Computed values

Crystal, System, Functional, H height above the topmost atoms of the clean surface [Å], Displacement Δr of H from its nominal lattice site [Å], d_min(H–Ru) [Å], q_Bader(H) [e], Maximum host-atom displacement [Å]
single H dopant replacing a host atom 0.7 Å under the Ru(10-10) surface, "H sits at the side of the vacancy, whose formation is included", rev-vdW-DF2, 1.05, 2.34, 1.81, -0.26, 0.06